In3Ga3N2As4 in Cm, neutral As vacancy (site 3 of 3), 36-atom cell, from the pure elements / DFT (PBEsol) / formation energy 2.58 eV
trigonal NbW₃S₇Te in P3m1, point defect V_S× (site 1 of 7), 36-atom cell, from the pure elements / HSE06+D3(BJ) (remark: doubtful: it includes the strain energy of another functional's geometry) / formation energy 4.37 eV
trigonal Ta₅VC₃ in P3m1, point defect Vac_V×, 36-atom cell, from the pure elements / r2SCAN meta-GGA / formation energy 4.72 eV
rhombohedral Te₂Se in R3m, point defect V_Se×, 48-atom cell, Te-rich / DFT-LDA (remark: doubtful: it includes the strain energy of another functional's geometry) / formation energy 1.09 eV
monoclinic W₃ReS₂Se₆ in Pm, point defect V_Se× (site 5 of 6), 24-atom cell, from the pure elements / optB88-vdW (remark: doubtful: it includes the strain energy of another functional's geometry) / formation energy 2.14 eV
trigonal InB₃N₄ in P3m1, point defect V_B× (site 2 of 3), 32-atom cell, from the pure elements / PET-OMAD-S+D3(BJ) (machine-learned potential) / formation energy 7.24 eV
rhombohedral NaSc₂BiO₆ in R3, point defect Na_Bi×, 40-atom cell, from the pure elements / SevenNet-0 (machine-learned potential) / formation energy 4.12 eV
triclinic La₆BiSb₃Te₂ in P-1, point defect V_Te×, 36-atom cell, from the pure elements / r²SCAN+SOC (remark: doubtful: it includes the strain energy of another functional's geometry) / formation energy 4.64 eV